First-principles data

[LDA] r-TiO2 (rutile phase), (100) film clamped to the lattice of SnO2, space group Pnn2, the ideal rutile cell's axes (remark: the same calculation in r2SCAN+rVV10 missed its lab check; the cell is polar, so this may be a frozen ferroelectric's response; r2SCAN+rVV10 missed a lab check of how strain shifts anatase's soft mode; undoped rutile TiO2 comes out much too soft): soft-mode frequency along a = 158 cm-1, soft-mode frequency along b = 175 cm-1, soft-mode frequency along c = 284 cm-1, soft-mode share of the ionic permittivity along a = 0.49, soft-mode share of the ionic permittivity along b = 0.66, soft-mode share of the ionic permittivity along c = 0.82
[DLPNO-CCSD(T)/CBS//B3LYP-D4 plus ωB97M-V/SMD solvation] Si–N bond cleavage by aqueous OH⁻ in the silicon nitride cluster model Si(OH)3-NH2, 4 further explicit waters, etchant at 1 mol/L, associative path (remark: this method missed its lab check; ωB97M-V's Si-N barriers are far below those from measured etch rates): Gibbs energy barrier at 25 °C (largest rise from the reactants or any minimum reached first) = 49.4 kJ/mol, log10 of the Eyring rate per bond in s⁻¹ (25 °C, 1 mol/L of etchant) = 4.1